crystal; symmetry; system; method; remark; result
Nb5In; P4/mmm; +1.2% biaxial strain in the (001) plane; TM; -; "N(E) within ~0.2 eV of EF 0.769 states/eV per atom; total energy per atom referenced to zero strain 3.474 meV/atom; mean in-plane normal stress in the tension-positive convention 3.108 GPa"
cubic Cs3TeO4F; P-43m; under biaxial strain of +1.5% in the (111) plane; r²SCAN; -; ε(0) 8
In3AlAs2Sb2; Pmm2; +2% uniaxial strain along [010]; r²SCAN0; -; calculated direct band gap 1.343 eV
hexagonal K4Na2PAs; P-6m2; -; PET-OMat-S (machine-learned potential); without LO-TO splitting; ω_max(Γ) 163 cm⁻¹
hexagonal molybdenum phosphide; -; under biaxial strain of -3% in the (11-20) plane; PBEsol+DMFT; -; "max. long-lived d moment (PM state) 0.071 μ_B; largest instantaneous d-electron local moment 1.706 μ_B; quasiparticle mass renormalisation 1.089"
tetragonal CsRbLi2Te2 (cesium rubidium lithium telluride); P4mm; -; r²SCAN+D3(BJ)-ATM; -; ΔEf -1.3 eV per atom
MgTa2O6; P42/mnm; -1.6% uniaxial strain along [110]; MACE-MPA-0+D3(BJ) (machine-learned potential); without LO-TO splitting; ω_max(Γ) 894 cm⁻¹
orthorhombic BAl3P3Sb; Amm2; -; GGA-PBEsol; -; ΔEf -0.3 eV per atom